Computed values

At the r2SCAN ΔSCF on r2SCAN+rVV10 geometries level, an O atom (bonded to Ru) of intact adsorbed RuO4 on clean (001) face of HfO2 in the monoclinic phase (coverage = 0.95/nm2) (remark: its lab check passed, but had no case like this; the surface is metastable, as it has a lower form; a bond of the surface opens; less sure, as electrons probably drifted into a level that the hole pulls down) shows an O 1s core ionization energy (relative to the vacuum level of the surface with no adsorbate, calibrated using one experimental peak) of 537.80 eV, a XPS chemical shift of O 1s from the substrate component of 1.75 eV and a final-state contribution to the O 1s core-level shift relative to the substrate peak of -0.95 eV.